(0001)-oriented rhombohedral Mo<sub>3</sub>Ta<sub>2</sub> surface (R-3m), 4.6 Å film / HSE12s (remark: doubtful: it includes the strain energy of another functional's geometry) / surface energy: 3.67 J/m²